Computed values

Compound, Symmetry, Theory, Density [g/cm³], Energy above competing phases [meV/atom]
UBO4, I41/amd, r²SCAN+U, 8.09, 66